| Crystal | Symmetry | Case | Functional | Remark | Result | experimental value |
|---|---|---|---|---|---|---|
| α-NaFeO2-type SrHfN$_{2}$(11-20) | R-3m, No. 166 | 8.2 Å thick film | DFT-LDA | - | ionization energy 2.8 eV | - |
| ordered Na$_{0.5}$Li$_{0.5}$AlO$_{2}$ | C2/m, No. 12 | - | HSE06@PBE | - | calculated widest gap near the Fermi level 7.437 eV; calculated gap between filled and empty levels 7.437 eV | - |
| CuO (copper monoxide) | P4$_{2}$/mmc, No. 131 | (101) surface, 5.1 Å thick film | DFT (PBEsol) | doubtful: it includes the strain energy of another functional's geometry | surface energy 0.7 J/m2 | - |
| ordered Hf$_{0.5}$Ti$_{0.5}$Mo$_{0.5}$W$_{0.5}$O$_{4}$ | Pmmm, No. 47 | - | DFT (PBE) | - | density 7.469 g/cm³; mean distance to the nearest neighbour 2.016 Å; lattice constant a 3.018 Å; lattice constant b 6.757 Å; lattice constant c 6.915 Å; mean distance from W to its 6 nearest neighbours 2.018 Å | - |
| ordered In$_{0.4}$Ga$_{0.6}$As$_{0.6}$Sb$_{0.4}$ | P1, No. 1 | silicon-for-antimony substitution (SiSb) (next to 1 Ga and 3 In), 1/6 substitution | DFT-LDA | doubtful: it includes the strain energy of another functional's geometry | substitution energy 0.6 eV | - |
| 4H-Ag | P63/mmc | (0001) surface, 4.8 Å film | DFT (PBEsol) | - | surface energy 1.0 J/m2 | Ag (Fm-3m): mean surface energy = 1.14 J/m² (crystal-vapour) |
| NiSi (nickel monosilicide) | - | (100) thin film, about 8 Å thick, with germanium in place of the outermost silicon | DFT (PBEsol) | - | density of states within about 0.2 eV of the Fermi level 0.561 states/eV per atom | - |
| Ga$_{4}$Al$_{3}$As$_{7}$ | Cm, No. 8 | beryllium-for-aluminum substitution (BeAl) (site 2 of 3), 1/6 substitution | DFT (PBEsol) | doubtful: it includes the strain energy of another functional's geometry | substitution energy 1.0 eV | - |
| ordered Cs$_{0.5}$Rb$_{0.5}$NiCl$_{3}$ | P-6m2, No. 187 | - | rSCAN | - | largest spin moment on one atom 1.568 μB | - |
| ordered Ge$_{0.25}$Si$_{0.75}$O$_{2}$ | C2, No. 5 | gallium-for-silicon substitution (GaSi) (site 2 of 2), 1/6 substitution | DFT (PBE) | - | substitution energy 5.7 eV | - |
| ZrTa$_{3}$C$_{4}$(010) | P2$_{1}$/m, No. 11 | 6.4 Å thick film | DFT (PBE) | - | surface energy 3.3 J/m2 | - |
| HfO2 | P42/nmc | (100) surface, 7.1 Å film | DFT-LDA | - | calculated band gap 3.6 eV | HfO2 (phase not stated): band gap = 6.0 eV (gate oxide) |
| AgMg$_{3}$ | - | (0001) thin film, around 12 Å in thickness | DFT (PBE) | - | work function 3.5 eV | - |
| Zn$_{2}$Mn$_{3}$O$_{8}$ | P6$_{3}$mc, No. 186 | neutral missing oxygen atom (VO) (next to 2 Mn and 1 Zn), cell size N$_{atoms}$ = 26 | DFT (PBEsol) | doubtful: the moment doesn't fit the electron count, so bands are partly filled on this k-mesh | net spin moment of the cell 18.76 μB; largest spin moment on one atom 2.723 μB | - |
| 2H-carborundum | - | - | DFT (PBE) | - | calculated widest gap near the Fermi level 2.276 eV; calculated gap between filled and empty levels 2.276 eV | band gap = 3.2 eV (2H) |
| Zr$_{2}$CN(11-20) | R-3m, No. 166 | 8.2 Å thick film | MACE-MPA-0 (machine-learned potential) | - | surface energy 2.9 J/m2 | - |
| BN (boron nitride) | P-6m2, No. 187 | - | rev-vdW-DF2 | - | mean electron effective mass 0.85 m_e | - |
| ordered Al$_{0.25}$In$_{0.75}$Sb | P-43m, No. 215 | - | r2SCAN meta-GGA | - | volume 34 Å³/atom | - |
| ScTaO4 | C2/m | - | DFT (PBE) | - | mean electron effective mass 0.96 m_e | - |
| Mg$_{5}$Cd$_{2}$O$_{7}$ | C2/m, No. 12 | neutral missing oxygen atom (VO) (site 4 of 4), relative to the pure elements, supercell of 42 atoms | r2SCAN meta-GGA | - | formation energy 4.7 eV | - |
| TaWS$_{4}$ | P-6m2, No. 187 | bromine-for-sulfur substitution (BrS) (next to 3 Ta), 1/16 substitution | PET-OMat-S (machine-learned potential) | doubtful: it includes the strain energy of another functional's geometry | substitution energy -0.1 eV | - |
| As$_{2}$Se$_{3}$ (diarsenic triselenide) | C2/m, No. 12 | - | PBE+D3(BJ) | - | formation energy -0.1 eV/atom | As2Se3 (phase not stated): formation enthalpy = -102.6 kJ/mol, or -0.2127 eV/atom |
| Ti3IrSi4 | Pm | - | DFT (PBEsol) | - | lattice constant a 4.896 Å; lattice constant b 3.765 Å; lattice constant c 6.133 Å | - |
| Ag2Se | P212121 | (100) surface, 9.0 Å film | HSE03 | - | electron affinity 4.1 eV | - |